Calculated properties

compound  symmetry  system  functional  remark  result
α-quartz O₂Si  -  O–Ge complex (Oᵢ–Ge_{Si}), lowest-energy structure taken separately for each charge  DD-r2SCAN  not checked against measurements  lowest principal value of the force dipole tensor at defect charge q = -2, Fermi level at the top of the valence band (positive when it dilates the crystal) 0.5 eV; intermediate principal double-force moment of the defect (elastic dipole, positive = expansive), charge -2, Fermi level at the top of the valence band 10.1 eV; highest principal component of the elastic dipole tensor, P_max (charge state -2, Fermi level at the valence band maximum, positive for expansion of the host) 12.5 eV
slab of Si₀.₅Ge₀.₅(100)-(2×1) with each dimer atom capped by a single H and HCl subsequently added at an areal density of 4.9 nm⁻²  -  recoil ejection of SiHCl2 from the surface, COM kick to SiHCl₂ along the outward normal, 1 Si-Ge bond to slab, group's Si at depth 2.42 Å from topmost atom, A_cell = 1.22 nm², T = 0 K  HSE06 on r2SCAN geometries  not checked against measurements  frozen-geometry removal energy E_rem of neutral SiHCl₂ 2.31 eV
Ga7AlAs8  F-43m  Cr on Al's site, an ordered alloy, with the pure elements as reservoirs  HSE06  a hybrid suits this metal reservoir poorly; not checked against measurements  formation energy ΔEf with the Fermi level at the center of the bandgap 1.81 eV; stable charge state q at midgap EF -1 e; defect formation energy ΔHD,q (q = +1, EF = EV) 1.75 eV; defect formation energy ΔHD,q (q = 0, EF = EV) 1.89 eV; defect formation energy ΔHD,q (q = -1, EF = EV) 2.55 eV
dissociation of adsorbed CH₃OH into adsorbed CH₃O and H on the Rh(111) surface precovered with 1.9 MeCp ligands per nm²  -  slab area 1.57 × 10⁻¹⁴ cm² per cell  harmonic transition-state theory on rev-vdW-DF2  this method missed its lab check on clean surfaces' barriers; any barrier to entering the layer is left out  log₁₀ of the reaction probability per gas-surface collision at 300 °C, without blocking by the layer -3.2
amorphous Si₃N₄ surface bearing 4.3 F nm⁻² and 4.3 NH nm⁻²  -  intact adsorbed HNMe2, coverage 0.86 × 10¹⁴ cm⁻²  r2SCAN on r2SCAN+rVV10 geometries  one small patch, and a learned potential made the glass; the surface is metastable, as it has a lower form  vacuum level (VL) shift due to the adsorbate, referenced to the adsorbate-free surface -0.76 eV
a-InGaO (In:Ga = 1:5)  -  Ga atom (bonded to 5 O; to 4 O without the defect; 3.92 Å from the defect) at an O vacancy (charge +2; the missing O was bonded to 1 In and 2 Ga; nearest metals In at 1.9 Å, Ga at 2.0 Å, Ga at 2.6 Å, Ga at 2.7 Å and In at 3.3 Å)  LAK on r2SCAN geometries  such values missed their lab check; a learned potential made the glass; includes a lasting rearrangement of the glass  nuclear quadrupole coupling constant C_Q of ⁷¹Ga -27.6 MHz
the reaction Al(CH3)2Cl* → Al(CH3)2* + Cl* on Al-terminated γ-TiAl(110) precovered with 8.8 CH3 per nm²  -  1.37 nm² cell  harmonic transition-state theory on rev-vdW-DF2  this method missed its lab check on clean surfaces' barriers; the layer has a lower arrangement that the search missed; the barrier may be too high, as the path starts above the reactants' lowest state; the saddle has no imaginary mode on a rigid slab; the surface itself rearranges; counts from the reactant's rearranged layer; the top may be too high, as its layer is in a higher form than the reactant's; the search may have missed a lower arrangement of the layer; may include a further rebuilding of the surface; the layer is metastable; may be too fast, as any rise to the separated fragments isn't counted  log₁₀ of the reaction probability per gas-surface collision at 300 °C, without blocking by the layer -14.7
HCOOH* → HCOO* + H*, Ru(0001), 3.1 Me-amd nm⁻² precoverage  -  1.59 nm² cell, Me-amd: N,N'-dimethylacetamidinate  r2SCAN+rVV10//rev-vdW-DF2  the same calculation in rev-vdW-DF2 missed its lab check on clean surfaces' barriers; any barrier to entering the layer is left out; the top lies below the separated reactants or products  Ea,app (from the gas-phase reactant) -0.69 eV